{"formula": "CuMo3NPt", "sg": "P213", "xc": "r²SCAN", "bulk elastic modulus [GPa]": 293}
{"formula": "Ga4Rh2Sc3", "sg": "C2/m", "xc": "r²SCAN", "dNN(Rh–Ga) [Å]": 2.50, "dNN(Sc–Ga) [Å]": 2.83}
{"formula": "InLaSn2", "sg": "P4/mmm", "xc": "r²SCAN", "Vzz(La) [×10²¹ V/m²]": -0.25, "asymmetry parameter of the electric field gradient at La": 0.00, "La NQCC (absolute value) [MHz]": 1.25, "highest NQR transition frequency for La [MHz]": 0.267, "Vzz(In) [×10²¹ V/m²]": 8.83, "asymmetry parameter of the electric field gradient at In": 0.00}
{"formula": "AuCu3-type YIn3", "sg": "Pm-3m", "xc": "r²SCAN", "N(EF) [per eV per atom]": 0.49}